Calculated properties

Within r2SCAN, YScB2N4 (space group R-3m) is found to have a ΔH_f of -1.55 eV/atom.